First-principles data

Calculations on PtPdSi2 [Pmc21, no. 26] with PET-OMat-S (machine-learned potential) yield an E_form of -0.60 eV atom⁻¹.
Calculations on WTiSSe3 [P3m1, no. 156] (-1.5% biaxial strain in the (0001) plane) with r2SCAN+rVV10 yield a DOS within ~0.2 eV of E_F of 0.138 states/eV per atom.
Calculations on MnCoPt3Fe3 [P-4m2, no. 115] with DFT-PBE yield a volume of 13.6 Å³ per atom.
Calculations on Sr2CuCl4I2 [I4/mmm] with CHGNet 0.3.0 (machine-learned potential) (remark: doubtful: it relaxed to a cell whose proportions differ from the given one's by over 8%) yield a volume of 32.3 Å³ per atom.
With SevenNet-0 (machine-learned potential), we obtain for Sn3STe2 [P-3m1] (+1% uniaxial strain along [0001]) a volume of 30.1 Å³ per atom.
With DFT-PBE, we obtain for HfTi2VO8 [Cm] (+3% biaxial strain in the (001) plane) a longest Hf–neighbour distance in the first coordination sphere of 2.224 angstrom and a strain perpendicular to the (001) plane of -1.998 %.
Calculations on Hf4AlN3 [P63/mmc] (on the lattice of Ti4AlN3) with PW91 yield a DOS within ~0.4 eV of E_F of 0.196 states/eV per atom.
Calculations on zinc-blende indium monobismuthide (-2.4% biaxial strain in the (110) plane, other dimensions held) with PET-OMat-S (machine-learned potential) yield a strain-induced change in total energy of 10.19 meV per atom and a mean biaxial stress (tension positive) of -1.819 GPa.
With GW (G0W0@PBE), we obtain for Si3C5 [P-43m, no. 215] a calculated E_gap of 2.14 eV.
Calculations on MgCdSeTe [Pmm2, no. 25] (on the lattice of MgZnSeTe) with PET-OMat-S (machine-learned potential) (remark: without LO-TO splitting) yield an ω_max(Γ) of 310 1/cm.
Calculations on GdV2Ge2 [I4/mmm, no. 139] (on the lattice of GdMn2Ge2) with DFT-PBE yield a DOS within ~0.2 eV of E_F of 0.582 states/eV per atom, a spin polarization near the Fermi level of 6.96 % and a max. atomic spin moment m_s of 6.815 Bohr magnetons.
Calculations on LiAgFeTe2 [C2/m, no. 12] (at 6 GPa) with SCAN (remark: not the ground state) yield a magnetic moment of 0.61 Bohr magnetons per atom.
Calculations on ordered In0.5Ga0.5S [P-6m2, no. 187] with PBE+D3 yield a B_0 of 35 GPa.
Calculations on SrMgF4 [Cmc21] with HSE06@PBE yield a calculated direct gap E_g,dir of 8.892 eV.
With HSE06@PBE, we obtain for Ge3HfO8 [Immm, no. 71] (+1.5% uniaxial strain along [010], other dimensions held) a calculated E_gap of 3.19 eV.
Calculations on thorium orthogermanate (ThGeO4) [I41/a, no. 88] (+1.5% biaxial strain in the (001) plane) with DFT-PBEsol (remark: without LO-TO splitting) yield an ω_max(Γ) of 733 1/cm.
With DFT-PBEsol, we obtain for CdZnS2 [P3m1] (+2% uniaxial strain along [0001]) a wavenumber of the lowest-lying optical phonon at the Brillouin zone centre (negative if imaginary) of 51.39 1/cm.
With DFT-PBEsol, we obtain for In4As3Sb [Amm2] (-1.5% biaxial strain in the (001) plane) a longest As–neighbour distance in the first coordination sphere of 2.673 angstrom and a strain perpendicular to the (001) plane of 1.646 %.
With MACE-MPA-0 (machine-learned potential), we obtain for Nb2Si3C5 [R3m, no. 160] a wavenumber of the lowest-lying optical phonon at the Brillouin zone centre (negative if imaginary) of -34.22 1/cm.
With DFT-PBE, we obtain for HfSnSi4Ge6 [C222, no. 21] an E_form of 0.16 eV atom⁻¹.
With DFT-PBE, we obtain for K5CsS6 [Amm2, no. 38] an E_form of -0.95 eV atom⁻¹.
Calculations on rock-salt rubidium iodide with RPBE yield a static ε_r of 6.8. In experiments on it, the static permittivity is 4.91 (NaCl type).
With DFT-PBEsol, we obtain for cobalt rhodium oxide (CoRh2O4) [Fd-3m, no. 227] (+2% biaxial strain in the (001) plane, other dimensions held) a magnetic moment of 0.00 Bohr magnetons per atom.
Calculations on ThHf2O6 [C2/m, no. 12] with DFT-PBEsol (remark: doubtful: two programs disagree under PBEsol) yield a m_h* (harmonic average over directions) of 1.493 m_0.